Simulation summary

Formula	Symmetry	Case	Functional	Remark	Fermi velocity averaged over the Fermi surface [×10⁵ m/s]
HgIn	R-3m	relaxed using the r2SCAN functional	r2SCAN meta-GGA	-	14.5
HgCd<sub>2</sub>	I4/mmm	relaxed using the r2SCAN functional	LAK	-	14.0
MgAgSb (magnesium silver antimonide)	F-43m	relaxed using the r2SCAN functional	HSE06 hybrid DFT	without dispersion, so weakly bound layers or chains may lie too far apart	7.15
Ba (elemental barium)	Im-3m	relaxed using the r2SCAN functional	HSE06 hybrid DFT	the structure isn't fully relaxed	4.77